Simulation summary

Formula, System, Theory, Remark, q_Bader(Hf) [e], net Bader charge of all ligands [e], Outward relaxation of the Hf atom [Å], Length of the shortest bond between Hf and a surface atom [Å], Number of surface atoms still bonded to the Hf atom
"HfO₂(1̄11) (monoclinic phase, bare surface)", "top Hf atom (originally bonded to 6 O) carrying 2 OCH3 (the surface has 2 H on its O atoms), 1.31 nm² cell", r2SCAN+rVV10, -, 2.73, -1.43, -0.02, 2.02, 5
"a-HfO₂ surface, F surface density 6.7 nm⁻²", "top Hf atom (originally bonded to 5 F and 1 O) carrying 4 I (the surface has 4 F fewer), 1.19 nm² cell", r2SCAN+rVV10, "a state may be metastable; one patch of a glass that a learned potential made; the surface is metastable, as it has a lower form", 2.48, -2.29, 0.51, 1.95, 3